[PBEsol+DMFT] Mn₂YZn in R3m: largest local d moment surviving at long times in the paramagnet = 0.505 μB, instantaneous d-shell moment (maximum over sites) = 2.119 μB, ratio of the quasiparticle effective mass to the band mass = 1.438